First-principles data

r²SCAN run on amorphous Si88Sr12 oxynitride with 83% N (remark: a learned potential made the glass) finished: static dielectric constant = 9.44
r²SCAN run on amorphous Ge0.17Te0.28S0.55 (remark: a learned potential made the glass) finished: static dielectric constant = 10.6
r²SCAN run on amorphous Sb26P12Ge7Se55 (remark: a learned potential made the glass) finished: static dielectric constant = 21.2
r²SCAN run on amorphous Ba40Hf30Zr30 oxide (remark: a learned potential made the glass) finished: static dielectric constant = 16.0
r²SCAN run on amorphous Sb33In19Te48 (remark: a learned potential made the glass) finished: static dielectric constant = 45.1
r²SCAN run on amorphous Ge0.17Si0.15As0.08Se0.6 (remark: a learned potential made the glass) finished: static dielectric constant = 8.37
r²SCAN run on amorphous Zr0.6Ti0.4O2 (remark: a learned potential made the glass) finished: static dielectric constant = 24.8
r²SCAN run on amorphous Si0.5Ca0.33P0.17O1.755 (remark: a learned potential made the glass) finished: static dielectric constant = 6.99
r²SCAN run on amorphous La0.5Ta0.5O2 (remark: a learned potential made the glass) finished: static dielectric constant = 20.7
r²SCAN run on amorphous AlSrHfZrOxNy (Al:Sr:Hf:Zr = 33:30:28:9, O:N = 78:22) (remark: a learned potential made the glass) finished: static dielectric constant = 13.9
r²SCAN run on amorphous Ta38Al36Ti26 oxide (remark: a learned potential made the glass) finished: static dielectric constant = 14.3
r²SCAN run on amorphous Ti59Hf21Sr13Ta7 oxide (remark: a learned potential made the glass) finished: static dielectric constant = 20.9
r²SCAN run on amorphous Si0.67La0.2Al0.13O1.835 (remark: a learned potential made the glass) finished: static dielectric constant = 7.16
r²SCAN run on amorphous Sn0.45In0.42Zn0.13O1.66 (remark: a learned potential made the glass) finished: static dielectric constant = 16.5
r²SCAN run on amorphous As0.4Te0.42Se0.18 (remark: a learned potential made the glass) finished: static dielectric constant = 17.8
r²SCAN run on amorphous LaHfOxNy (La:Hf = 65:35, O:N = 91:9) (remark: a learned potential made the glass) finished: static dielectric constant = 23.2
r²SCAN run on amorphous Al0.51Y0.31Hf0.18O1.59 (remark: a learned potential made the glass) finished: static dielectric constant = 13.7
r²SCAN run on amorphous Zr59Ta34Ba7 oxide (remark: a learned potential made the glass) finished: static dielectric constant = 20.1
r²SCAN run on amorphous In0.76Ga0.24Ox (remark: a learned potential made the glass) finished: static dielectric constant = 14.5
r²SCAN run on amorphous Y57Sc43 oxide (remark: a learned potential made the glass) finished: static dielectric constant = 19.2
r²SCAN run on amorphous Ta0.58Al0.28Bi0.08Ti0.06O2.11 (remark: a learned potential made the glass) finished: static dielectric constant = 17.3
r²SCAN run on amorphous Ge0.22Se0.72S0.06 (remark: a learned potential made the glass) finished: static dielectric constant = 7.20
r²SCAN run on amorphous Al0.4Hf0.3Si0.3O1.8 (remark: a learned potential made the glass) finished: static dielectric constant = 9.58
r²SCAN run on amorphous Zr63Hf32La5 oxide (remark: a learned potential made the glass) finished: static dielectric constant = 21.5
r²SCAN run on amorphous Hf90Al10 oxynitride with 7% N (remark: a learned potential made the glass) finished: static dielectric constant = 19.2
r²SCAN run on amorphous Al0.52La0.2Si0.2Hf0.08O1.64 (remark: a learned potential made the glass) finished: static dielectric constant = 10.6
r²SCAN run on amorphous Si–N–H (61 at.% Si, 25 at.% N and 14 at.% H, 2.332 g/cc) (remark: a learned potential made the glass) finished: static dielectric constant = 12.9
r²SCAN run on amorphous Zn0.66Si0.18Ga0.16O1.26 (remark: a learned potential made the glass) finished: static dielectric constant = 10.9
r²SCAN run on amorphous Zn0.69Sn0.31O1.31 (remark: a learned potential made the glass) finished: static dielectric constant = 13.0
r²SCAN run on amorphous SiMgOxNy (Si:Mg = 83:17, O:N = 81:19) (remark: a learned potential made the glass) finished: static dielectric constant = 5.69
r²SCAN run on amorphous B–N–H (55 at.% B, 23 at.% N and 22 at.% H, 2.413 g/cc) (remark: a learned potential made the glass) finished: static dielectric constant = 9.11
r²SCAN run on amorphous Hf0.36Si0.26Nb0.23Y0.15O2.04 (remark: a learned potential made the glass) finished: static dielectric constant = 14.8